Computed values

r2SCAN+rVV10 predicts that the etch step (*O)SiF3 + CF4(g) → *OCF3 + SiF4(g) (CF4 breaking the last Si-O back bond; once the site has reacted with 1 HF) on α-quartz SiO2(0001) slab terminated with 9.7 fluorine atoms per nm² (1.44 nm² supercell) (remark: not checked against measurements) has an E_ads = E(surface + reactant) − E(surface) − E(reactant) of -0.22 eV, a ΣE(isolated products) − ΣE(isolated reactants) of 0.11 eV, a reaction energy before product desorption (relative to isolated reactants) of -0.13 eV and a desorption energy E_des of the volatile product of 0.25 eV.

RPBE//r2SCAN+rVV10 predicts that the reaction O-SiH(NMe2)2* + H2O → O-SiH(NMe2)(OH)* + HNMe2 (co-reactant's ligand exchange; following O-H* + SiH(NMe2)3 → O-SiH(NMe2)2* + HNMe2; the grafted Si is bonded to one O of the surface) on hydroxylated m-HfO2(-111) (2.3 terminal OH nm⁻², 2.3 bridging OH nm⁻²) (1.31 nm² surface cell) (remark: not checked against measurements) has an E(pre-reaction complex) − E(surface) − E(gas-phase reactant) of -0.68 eV and a final-state energy with the by-product desorbed, referenced to the isolated reactants of -0.94 eV.

r2SCAN+rVV10 predicts that the etch step F2(g) → F (on 1 O) + F (on 2 Zn) (F2 breaking its F-F bond) on adsorbate-free amorphous InGaZnO4 (1.16 nm² supercell) (remark: not checked against measurements; one patch of a glass that a learned potential made) has an E_ads = E(surface + reactant) − E(surface) − E(reactant) of -0.28 eV.

RPBE//r2SCAN+rVV10 gives the reaction B(CH3)3(g) → B(CH3)2* + CH3* (dissociative adsorption) at two bonded surface atoms (bare C and bare C) on otherwise H-terminated diamond (110) surface (surface cell area 1.07 nm²) (remark: not checked against measurements) an adsorption energy before reaction, E(adsorbed) − E(separated) of 0.28 eV and a reaction energy with the separated reactants as the zero of energy, to the product of 0.92 eV.

HSE06-D3(BJ)//r2SCAN+rVV10 predicts that the ligand transfer F* + BF2Cl → Cl* + BF3, which hands Cl to a top Zn atom (originally bonded to 4 F and 1 O) on fluorinated wurtzite ZnO (10-10) surface with an F coverage of 11.9 nm⁻² (surface unit cell of 1.34 nm²) (remark: not checked against measurements; the surface is metastable, as it has a lower form) has an E_ads of the reactant prior to reaction (more negative = stronger binding) of -0.95 eV, an energy change of reaction, separated reactants to products after desorption of -1.25 eV, a ΔE from separated reactants to adsorbed products, prior to desorption of -1.98 eV and a ΔE_des of the gaseous product of 0.73 eV.

HSE06-D3(BJ)//r2SCAN+rVV10 gives the reaction In(CH3)3(g) → In(CH3)2* + CH3* (dissociative adsorption) at two bonded surface atoms (bare Ge and bare Ge) on hydrogen-passivated germanium (110) surface outside the reaction site (surface cell area 1.36 nm²) (remark: not checked against measurements) an adsorption energy before reaction, E(adsorbed) − E(separated) of -0.82 eV and a reaction energy with the separated reactants as the zero of energy, to the product of -2.68 eV.

ωB97M-V//r2SCAN+rVV10 predicts that the ligand transfer O* + TiF4 → O-TiF3* + F*, which hands F to a top Al atom (originally bonded to 3 O) on clean (0001)-oriented α-Al2O3 slab (surface unit cell of 1.37 nm²) (remark: not checked against measurements) has an E_ads of the reactant prior to reaction (more negative = stronger binding) of -4.33 eV and a reaction energy with the separated reactants as the zero of energy of -4.37 eV.

HSE06-D3(BJ)//r2SCAN+rVV10 gives the reaction C3H8(g) → CH(CH3)2* + H* (dissociative adsorption; CH(CH3)2 goes to the In adatom and H to the N rest atom) at an adatom and the nearest rest atom (bare In and bare N) on clean In-adatom InN(000-1)-(2×2) surface (surface cell area 1.30 nm²) (remark: not checked against measurements) an adsorption energy before reaction, E(adsorbed) − E(separated) of -0.54 eV and a reaction energy with the separated reactants as the zero of energy, to the product of -2.57 eV.

RPBE//r2SCAN+rVV10 predicts that the etch step (*N)2HfF2 + HCl(g) → (*N)HfClF2 + *NH (HCl breaking the Hf-N back bond; once the site has reacted with 1 HF; Hf in place of the reacting Si atom; the site also has a dative bond to *NH; the site also has a dative bond to *NH2) on β-Si3N4(0001) with NH2 and NH coverages of 6.0 and 6.0 nm⁻² (1.50 nm² supercell) (remark: not checked against measurements; a proton is already shared or passed in the adsorbed state) has an E_ads = E(surface + reactant) − E(surface) − E(reactant) of -0.52 eV.

rev-vdW-DF2//r2SCAN+rVV10 predicts that the reaction N2H4 → NH2* + NH2* (dissociative adsorption) on bare Al(111) facet (surface cell area 1.10 nm²) (remark: not checked against measurements) has an adsorption energy before reaction, E(adsorbed) − E(separated) of -0.85 eV, a reaction energy with the separated reactants as the zero of energy, to the product of -2.35 eV and a ΔE_rxn from the separated reactants to the product, at the most favourable site found of -3.21 eV.

rev-vdW-DF2//r2SCAN+rVV10 gives the reaction AlMe3 → AlMe2* + Me* (dissociative adsorption) on bare (110) face of rutile TiO2 (surface cell area 1.15 nm²) (remark: not checked against measurements; sensitive to the slab's thickness) an adsorption energy before reaction, E(adsorbed) − E(separated) of -1.26 eV and a ΔE_rxn from the separated reactants to the product, at the most favourable site found of -1.95 eV.

rev-vdW-DF2//r2SCAN+rVV10 predicts that the reaction HfCl4 → HfCl3* + Cl* (dissociative adsorption) on bare Ta(110) facet (surface cell area 1.23 nm²) (remark: not checked against measurements) has an adsorption energy before reaction, E(adsorbed) − E(separated) of -2.66 eV and a reaction energy with the separated reactants as the zero of energy, to the product of -2.94 eV.

ωB97M-V//r2SCAN+rVV10 predicts that the ligand transfer F* + Si(CH3)3(NMe2) → NMe2* + SiF(CH3)3, which hands NMe2 to the added Al atom (originally bonded to 5 F) on α-AlF3(01-12) decorated with a single added AlF3 unit (surface unit cell of 1.92 nm²) (remark: not checked against measurements) has an E_ads of the reactant prior to reaction (more negative = stronger binding) of -1.50 eV, a ΔE from separated reactants to adsorbed products, prior to desorption of -0.80 eV and a reaction energy ΔE = E(separated products) − E(separated reactants), lowest-energy surface structure found of -0.78 eV.

HSE06-D3(BJ)//r2SCAN+rVV10 predicts that the ligand transfer O* + SOBr2 → O-SOBr* + Br*, which hands Br to a top Mg atom (originally bonded to 5 O) on bare MgO(100) (1.41 nm² cell) (remark: not checked against measurements) has an E_ads of the reactant prior to reaction (more negative = stronger binding) of -2.15 eV.

HSE06-D3(BJ)//r2SCAN+rVV10 gives the reaction In(CH3)3(g) → In(CH3)2* + CH3* (dissociative adsorption; In(CH3)2 goes to the P atom and CH3 to the In atom) at two bonded surface atoms (bare In and bare P) on clean InP(110) (1.47 nm² cell) (remark: not checked against measurements) an E(pre-reaction complex) − E(surface) − E(gas-phase reactant) of -1.51 eV.

rev-vdW-DF2//r2SCAN+rVV10 gives the ligand transfer F* + Ti(NMe2)4 → NMe2* + TiF(NMe2)3, which hands NMe2 to a top Hf atom (originally bonded to 6 F) on HfF4(100) slab (surface unit cell of 1.52 nm²) (remark: not checked against measurements) an E_ads of the reactant prior to reaction (more negative = stronger binding) of -1.55 eV, an energy change of reaction, separated reactants to products after desorption of -0.48 eV, a ΔE from separated reactants to adsorbed products, prior to desorption of -1.54 eV and a ΔE_des of the gaseous product of 1.06 eV.

rev-vdW-DF2//r2SCAN+rVV10 gives the reaction Mg(C5H5)2(g) → MgC5H5* + C5H5* (dissociative adsorption; MgC5H5 goes to the Ga atom and C5H5 to the P atom) at two top atoms that face each other across a trough (bare Ga and bare P) on clean (110) surface of GaP (surface cell area 1.25 nm²) (remark: not checked against measurements) an adsorption energy before reaction, E(adsorbed) − E(separated) of -0.95 eV and a reaction energy with the separated reactants as the zero of energy, to the product of -0.15 eV.

HSE06-D3(BJ)//r2SCAN+rVV10 predicts that the reaction Si-H* + Ge2H6 → Si-GeH3* + GeH4 (ligand exchange on a hydrogen-ended surface; GeH3 = germyl) on H-terminated Si(100)-(2×1) with one H per dimer atom (1.18 nm² surface cell) (remark: not checked against measurements) has an E(pre-reaction complex) − E(surface) − E(gas-phase reactant) of -0.54 eV, a final-state energy with the by-product desorbed, referenced to the isolated reactants of 1.12 eV, an overall reaction energy at the most favourable site found (isolated reactants → isolated products) of -0.27 eV, a reaction energy ΔEr before product desorption, referenced to the separated reactants of 0.87 eV and a volatile by-product desorption energy of 0.25 eV.

RPBE//r2SCAN+rVV10 gives the reaction Si2H6(g) → SiH3* + SiH3* (dissociative adsorption) at the two atoms of one dimer (bare As and bare As) on clean AlAs(001)-c(4×4)β (the dimer is the middle one of its block, 1.28 nm² cell) (remark: not checked against measurements) an E(pre-reaction complex) − E(surface) − E(gas-phase reactant) of 0.34 eV.

rev-vdW-DF2//r2SCAN+rVV10 predicts that the etch step (*Ge)2(*GeH)Si(OH) + HCl(g) → (*Ge)(*GeH)SiCl(OH) + *GeH (HCl breaking the Si-Ge back bond) on Si0.5Ge0.5(100) fully covered by OH–Si–Ge–H dimers, with the adsorbates on alternating sides of the row (reacting Si: initial d(Si-O) = 1.66 Å, d(Si-Ge) = 2.38, 2.39, 2.46 Å, 2.39 Å bond broken, 1.22 nm² supercell) (remark: not checked against measurements; one random arrangement of the alloy) has an E_ads = E(surface + reactant) − E(surface) − E(reactant) of -0.49 eV and a product energy minus the sum of the isolated reactant energies of -0.43 eV.

rev-vdW-DF2//r2SCAN+rVV10 predicts that the reaction O-H* + TaCl5 → O-TaCl4* + HCl (first ligand exchange) on monoclinic ZrO2(001) bearing 7.5 bridging OH per nm² (hydroxylated) (1.07 nm² surface cell) (remark: not checked against measurements) has an E(pre-reaction complex) − E(surface) − E(gas-phase reactant) of -1.96 eV, a final-state energy with the by-product desorbed, referenced to the isolated reactants of -0.70 eV, an overall reaction energy at the most favourable site found (isolated reactants → isolated products) of -1.73 eV, a reaction energy ΔEr before product desorption, referenced to the separated reactants of -1.02 eV and a volatile by-product desorption energy of 0.32 eV.

rev-vdW-DF2//r2SCAN+rVV10 gives the reaction CH3(g) + H* → CH4(g) (abstraction by a radical) at a surface N atom on AlN(000-1) under H coverage (3/4 of top-layer atoms capped by H, 1.00 nm² supercell) (remark: not checked against measurements) an E(pre-reaction complex) − E(surface) − E(gas-phase reactant) of -0.21 eV, a final-state energy with the by-product desorbed, referenced to the isolated reactants of -0.11 eV, a reaction energy ΔEr before product desorption, referenced to the separated reactants of -0.27 eV and a volatile by-product desorption energy of 0.16 eV.

HSE06-D3(BJ)//r2SCAN+rVV10 gives the etch step Br2(g) → Br (on 1 As) + Br (on 1 In) (Br2 breaking its Br-Br bond) on InAs(110) (clean surface) (1.57 nm² supercell) (remark: not checked against measurements) an E_ads = E(surface + reactant) − E(surface) − E(reactant) of -0.84 eV and a product energy minus the sum of the isolated reactant energies of -2.58 eV.

HSE06-D3(BJ)//r2SCAN+rVV10 with a CCSD(T) cluster correction gives the reaction SiH2Cl2(g) + H* → SiH2Cl* + HCl(g) (exchange with a surface group; the molecule's Si atom gives one of its own H atoms to the leaving group, and takes the surface's) at a surface Si atom on H-covered 4H-SiC(11-20) (1.07 nm² cell) (remark: not checked against measurements) an E(pre-reaction complex) − E(surface) − E(gas-phase reactant) of -0.39 eV, a final-state energy with the by-product desorbed, referenced to the isolated reactants of 0.80 eV, a reaction energy ΔEr before product desorption, referenced to the separated reactants of 0.55 eV and a volatile by-product desorption energy of 0.25 eV.